Simulation summary

CAM-B3LYP run on Te2O2SeS [Pm], +2% biaxial strain in the (001) plane, other dimensions held finished: strong optical absorption onset E_onset at 10 μm⁻¹ = 5.454 eV, spectral reflectance at 589 nm = 18.24 %, refractive index at 589 nm = 2.491, imaginary part of the refractive index at 589 nm = 0.000, refractive index at 193 nm = 4.228, imaginary part of the refractive index at 193 nm = 1.433
PBEsol+DMFT run on tetragonal Al₅Fe₄Ni [P4/mmm] finished: largest screened d-shell local moment in the paramagnetic phase = 0.645 μB, largest instantaneous d-shell magnetic moment = 1.750 μB, ratio of the quasiparticle effective mass to the band mass = 1.677
r2SCAN meta-GGA run on trigonal Be₃Hg₃SeTe₅ [P3m1] finished: V/N = 28 Å^3/atom
evGW0@PBEsol run on monoclinic CaO₄Sr [C2/m] finished: theoretical minimum direct energy gap = 5.575 eV
HSE06 hybrid DFT run on VZnHgGa [I4/mmm] finished: electronic density of states near the Fermi level (within about 0.4 eV) = 0.259 states/eV per atom
HSE06 hybrid DFT run on tetragonal CuSb₂U [P4/nmm] finished: E_f = -0.6 eV/atom
DFT (PBEsol) run on Au3In [I4/mmm] finished: E_f = -0.2 eV/atom
r²SCAN+SOC run on tetragonal AuTi₄Tl₃ [P4/mmm] finished: V/N = 19 Å^3/atom